At the r2SCAN+rVV10 level, one CO molecule in amorphous SiO2 network (saddle point at a single cell's diffusion bottleneck, in an Si9O9 ring, centered 2.56 Å from the closest atom of the guest-free glass, closest contact d(C–O) = 2.74 Å) (remark: a learned potential made the glass) shows a maximum guest harmonic frequency in the frozen-host approximation of 2180 cm-1, a harmonic wavenumber ν̃ of the 2nd highest guest mode in a rigid glass matrix of 200 cm-1, a harmonic vibrational frequency of the guest's 3rd highest mode with the glass atoms frozen of 190 cm-1, a harmonic vibrational frequency of the guest's 4th highest mode with the glass atoms frozen of 110 cm-1 and a harmonic vibrational frequency of the guest's 5th highest mode with the glass atoms frozen of 70 cm-1.
At the r2SCAN+rVV10 level, one CO2 molecule in Si27C18O45H54 model of organosilicate glass (SiCOH) with a methyl-to-silicon ratio of 2:3 (solute at rest in its lowest-energy site in one amorphous cell, centred 2.6 Å from the nearest atom of the solute-free host, minimum solute–host separation r(O–H) = 2.51 Å) (remark: the glass is a bond-switching model) shows a harmonic vibrational frequency of the guest's 7th highest mode with the glass atoms frozen of 90 cm-1, a harmonic vibrational frequency of the guest's 8th highest mode with the glass atoms frozen of 80 cm-1 and a harmonic vibrational frequency of the guest's 9th highest mode with the glass atoms frozen of 60 cm-1.
At the r2SCAN+rVV10 level, one Ar atom in hydrogenated amorphous carbon (a-C:H) with 36% H (modelled as C96H54) (at one cell's bottleneck, in a ring of 21 C atoms, centred 1.32 Å from the nearest atom of the undisturbed glass, closest contact Ar to H 2.17 Å, at the transition state) (remark: the glass is a bond-switching model) shows a maximum guest harmonic frequency in the frozen-host approximation of 260 cm-1 and a harmonic wavenumber ν̃ of the 2nd highest guest mode in a rigid glass matrix of 150 cm-1.
At the r2SCAN+rVV10 level, one CO molecule in amorphous SiCN:H with a hydrogen content of 39 at.% (simulation cell Si36N22C28H54) (transition-state structure in one cell's limiting constriction, whose centre lies 2.1 Å from the nearest atom of the undistorted network, shortest contact 2.32 Å from guest O to host H) (remark: the glass is a bond-switching model; for the intact gas, which may also react with the glass) shows a maximum guest harmonic frequency in the frozen-host approximation of 2150 cm-1, a harmonic wavenumber ν̃ of the 2nd highest guest mode in a rigid glass matrix of 210 cm-1, a harmonic vibrational frequency of the guest's 3rd highest mode with the glass atoms frozen of 150 cm-1, a harmonic vibrational frequency of the guest's 4th highest mode with the glass atoms frozen of 130 cm-1 and a harmonic vibrational frequency of the guest's 5th highest mode with the glass atoms frozen of 70 cm-1.
At the r2SCAN+rVV10 level, one CH4 molecule in amorphous phosphosilicate with a 1:8 phosphorus-to-silicon atom ratio (represented by Si32P4O74) (solute at rest in its lowest-energy site in one amorphous cell, centred 3.07 Å from the nearest atom of the solute-free host, minimum solute–host separation r(H–O) = 2.73 Å) (remark: the glass is a bond-switching model) shows a harmonic vibrational frequency of the guest's 13th highest mode with the glass atoms frozen of 130 cm-1 and a harmonic vibrational frequency of the guest's 14th highest mode with the glass atoms frozen of 110 cm-1.
At the r2SCAN+rVV10 level, one Xe atom in amorphous silicon oxycarbide with 9% C and no H (modelled as Si42C10O64) (at one cell's bottleneck, in a ring of 9 Si and 9 O atoms, centred 2.46 Å from the nearest atom of the undisturbed glass, closest contact Xe to O 2.73 Å, at the transition state) (remark: the glass is a bond-switching model) shows a maximum guest harmonic frequency in the frozen-host approximation of 140 cm-1 and a harmonic wavenumber ν̃ of the 2nd highest guest mode in a rigid glass matrix of 110 cm-1.